Simulation summary

Compound	Symmetry	System	Functional	Remark	Result
ruthenium interstitial in amorphous TiSi2O6	-	EF − E_VBM = Eg/2	DD-PBE0 on r2SCAN geometries	not checked against measurements; a learned potential made the glass; a higher charge may be more stable	ground-state charge state 2 e
initially bare cubic TaN(100), then modified (N replaced by 3 Cl: 5.2 per nm²)	-	recoil ejection of Cl from the surface, outermost Cl atom with 4 Cl-Ta bonds to the surface, 5.059 eV recoil along the outward surface normal, 0.77 nm² cell, 0 K, single trajectory	r2SCAN molecular dynamics	the fragment may still share charge with the slab where its flight was stopped	net potential-energy increase ΔEp after 10 fs 0.53 eV; net potential-energy increase ΔEp after 21.41 fs 1.49 eV; net potential-energy increase ΔEp after 34.43 fs 2.37 eV; net potential-energy increase ΔEp after 46.85 fs 2.94 eV; net potential-energy increase ΔEp after 63.48 fs 3.41 eV; net potential-energy increase ΔEp after 80.32 fs 3.66 eV
single Ir adatom on monolayer h-BN under 1.5% of biaxial tension	-	-	DFT-PBEsol	the same calculation in r2SCAN+rVV10 missed its lab check on barriers; functionals disagree on its spin	minimum activation energy for surface diffusion by hopping 0.314 eV
Ru(0001), with a quarter layer of O in hcp hollows (2×2)	-	C atom (bonded to 3 H and O) of intact adsorbed Hf(MeCp)2Me(OMe), coverage 0.57 per nm²	RPBE ΔSCF on r2SCAN+rVV10 geometries	its lab check passed, but had no case like this; at best metastable, as a reacted form is lower	C 1s core-level binding energy (CLBE, Fermi-level reference, aligned to one measured peak) 285.52 eV
amorphous Ga-Zn mixed oxide with a molar Ga-to-Zn ratio of 1:5	-	O atom (neighbours Zn at 1.92 Å (which has 4 O), Zn at 1.94 Å (4 O), Zn at 1.98 Å (4 O); 2.41 Å from the defect) at interstitial H (charge -1; as H on metal; nearest metals Zn at 1.7 Å, Zn at 1.7 Å, Zn at 2.2 Å, Zn at 2.8 Å and Zn at 3.4 Å)	LAK ΔSCF on r2SCAN geometries	not checked against measurements; a learned potential made the glass; usually not the lowest form at this charge; without the cell's charged background, about 0.2 eV higher per unit of positive charge	O 1s chemical shift in binding energy, referenced to the average of all O sites in the defect-free film -1.03 eV
α-Al2O3	R-3c	Hf on Al's site next to N on O's site, charge +1, spin 1/2, about C1 symmetry, nucleus: O with 4 Al at 1.86 to 1.98 Å, 2.66 Å from the atom with the most spin	r2SCAN on HSE06 geometries	-	¹⁷O CQ 2.33 MHz; ∫(ρ↑ − ρ↓) dV over the atom's Voronoi cell 0.022 electrons
bare monoclinic HfO2(-111)	-	reaction HfCl3* → HfCl2* + Cl* (further dissociation; following HfCl4 → HfCl3* + Cl*; the grafted Hf is bonded to two O of the surface), 1.31 nm² cell	RPBE//r2SCAN+rVV10	not checked against measurements	E_act, greatest rise from an energy minimum to a first-order saddle point 0.71 eV
β-Si3N4(0001) with 6.0 F and 6.0 NH per nm²	-	etch step (*N)2(*NH)SiF + HCl(g) → (*N)(*NH)SiClF + *NH (HCl breaking the Si-N back bond (to *N)), 1.50 nm² cell	HSE06-D3(BJ)//r2SCAN+rVV10 with a ωB97M-V cluster correction	r2SCAN+rVV10 missed its lab check on barriers; a higher saddle may lie on the way; the saddle covers only a later part of the step; the saddle covers only part of the step	reverse barrier 0.07 eV
orthorhombic titanium disilicide	Cmcm	vacancy-mediated Zr diffusion, on the Ti site, paired with a V_Ti, axes a < c < b, rich limits from the pure elements or spontaneous vacancy formation, competing phases ignored	PBEsol on r2SCAN geometries	the same calculation in r2SCAN missed its lab check; an upper bound; diffusion in real samples may be far faster	Q with thermal equilibrium vacancies (Ti-rich limit) 8.60 eV; Q with thermal equilibrium vacancies (Si-rich limit) 6.59 eV
SiO2-capped Si0.5Ge0.5(001) pseudomorphically strained to silicon	-	Si atom (bonded to 1 O at 1.67 Å, 1 Si at 2.38 Å and 1 Ge at 2.43 Å; 1.4 Å from the defect's centre; 0.6 Å into the Si0.5Ge0.5 from the interface) at an O vacancy (charge 0; 0.2 Å into the Si0.5Ge0.5 from the interface) in a stack	r2SCAN ΔSCF on HSE06 geometries	atoms' shifts narrowly missed their lab check; one small model of the interface; the alloy is an ordered stand-in; the frozen core made Si's shifts 12% too large in test molecules	Si 2p XPS peak shift towards higher binding energy from the mean peak position inside defect-free Si0.5Ge0.5 1.32 eV
an adatom of W on free-standing monolayer WS2 (2H) under 4% biaxial tension	-	-	r2SCAN+rVV10	the adatom has sunk in, nearly as a split interstitial; the same atoms are lower as another defect; not checked against measurements	binding energy of the free neutral atom to the sheet (positive if bound) 2.99 eV
amorphous In-Ga-Zn oxide (In:Ga:Zn = 4:2:3)	-	O atom (neighbours Ga at 1.87 Å (which has 4 O), Zn at 2.07 Å (5 O), In at 2.12 Å (6 O), In at 2.30 Å (6 O)), defect-free, quenched sample 6, 1 eV broadening, energy scale calibrated to ZnO's measured peak	LAK with a full core hole on r2SCAN geometries	not checked against measurements; a learned potential made the glass	O K-edge XANES peak height (absolute cross section, peak 1 of 4) 1.04 Mb; peak absorption cross section at the oxygen K edge (2nd peak out of 4) 0.83 Mb; O K-edge XANES intensity at the top of peak 3 of 4 (as a cross section) 0.87 Mb; σ_abs at the 4th of 4 O K-edge maxima 0.35 Mb